Simulation summary

Formula; Space group; System; Method; Result
lead (Pb); No. 139; -; rVV10; "electronic DOS in a window of about ±0.2 eV centered on the Fermi energy 0.571 states/eV per atom; average Fermi velocity 13.03 10⁵ m/s"
ZrCuAl; Imma; +3% uniaxial strain along [010]; r2SCAN; "electronic DOS in a window of about ±0.2 eV centered on the Fermi energy 1.089 states/eV per atom; elastic strain energy 9.035 meV atom⁻¹; uniaxial stress (+ tensile, − compressive) 5.885 GPa"